DFT results

## a shorted capacitor of wurtzite Ga0.67Sc0.33N (0001) between B-ended ZrB2(0001) electrodes, 8 cation planes thick, ordered alloy with zigzag chains of the rarer cation, AlB2-type ZrB2 strained to fit the film, abrupt single-domain model
HSE06 band edges on the r2SCAN+rVV10 line-up results
remark: this method missed its lab check
Φ<sub>n</sub> (P pointing away from the interface): 1.60 eV
electron barrier Φ<sub>e</sub> at the interface with positive bound polarization charge: 2.60 eV
hole injection barrier at the electrode from which the polarization points away: 2.73 eV
hole Schottky barrier height with polarization pointing toward the interface: 1.74 eV

## ferroelectric Pca2_1 Hf<sub>0.5</sub>Zr<sub>0.5</sub>O<sub>2</sub>(001) film sandwiched between W(110) electrodes under short-circuit conditions, 8 cation planes thick, ordered alloy, bcc W strained to fit the film, single domain, polarization counted from cubic fluorite, with Sn in place of all the outermost cations at its top interface, polarized away from the top interface
PBEsol with a finer k-mesh on r2SCAN+rVV10 geometries results
remark: the same calculation in HSE06 missed its lab check; an interface reacted
Φ<sub>n</sub> (P pointing away from the interface): 2.07 eV
electron barrier Φ<sub>e</sub> at the interface with positive bound polarization charge: 1.83 eV
hole injection barrier at the electrode from which the polarization points away: 1.98 eV
hole Schottky barrier height with polarization pointing toward the interface: 2.22 eV